Computed values

With DFT-LDA, we obtain for the (1 1 0) surface of Rh2ZnGe (space group P4/mmm) (8.5-Å-thick slab) (remark: doubtful: it includes the strain energy of another functional's geometry) a surface formation energy of 1.53 J/m².